Calculated properties

[PBEsol on HSE06 geometries] HfZrO4 (HZO) [Pc, monoclinic], V_O-Al_Zr pair, polar orthorhombic phase, Hf and Zr in alternate (001) planes, charge +2, spin 1/2, on the O site with 2 Hf and 2 Zr at a mean 2.19 Å, about C1 symmetry, nucleus: Zr with 7 O at 2.04 to 2.29 Å, 3.69 Å from the atom with the most spin (remark: the isotropic part is numerically unsure by about 3 MHz; the isotropic part lacks core polarization): isotropic ⁹¹Zr hyperfine coupling a = 4.43 MHz
[hybrid DFT (HSE06)] monoclinic zirconia, O_i, charge -1, spin 1/2, about C1 symmetry, nucleus: Zr with 8 O at 2.07 to 2.36 Å, 2.21 Å from the atom with the most spin (remark: this charge is never the stable one; the isotropic part is numerically unsure by about 3 MHz; the isotropic part lacks core polarization): isotropic ⁹¹Zr hyperfine coupling a = 12.5 MHz